Calculated properties

tetragonal (P42/nmc) Hf0.5Zr0.5O2 with Mn on 9.38% of the cation sites and compensating vacancies on 4.69% of the O sites, stress-free, one quasi-random Zr15Hf14Mn3O61 cell by r2SCAN+rVV10 (remark: not checked against measurements; the tetragonal cell is distorted, and is tetragonal only on average) => one third of the trace of the optical dielectric tensor 4.86
polar orthorhombic (Pca21) HfO2 with Eu on 12.5% of the cation sites and compensating vacancies on 3.12% of the O sites, stress-free, Hf28Eu4O62 SQS supercell, one configuration by LDA (remark: not checked against measurements) => one third of the trace of the optical dielectric tensor 5.03
tetragonal (P42/nmc) HfO2 co-doped with 6.25 at.% La and 6.25 at.% Ta (cation basis), lattice-matched to the polar phase's (001) plane under -2% biaxial strain, own minimum-energy orientation, cation disorder from a single Hf28La2Ta2O64 SQS by PBEsol (remark: not checked against measurements; the tetragonal cell is distorted, and is tetragonal only on average) => one third of the trace of the optical dielectric tensor 5.12
P42/nmc tetragonal HfO2 containing 18.8% silicon on the metal sites, stress-free, Hf26Si6O64 SQS supercell, one configuration by r2SCAN+rVV10 (remark: not checked against measurements; the tetragonal cell is distorted, and is tetragonal only on average) => one third of the trace of the optical dielectric tensor 4.45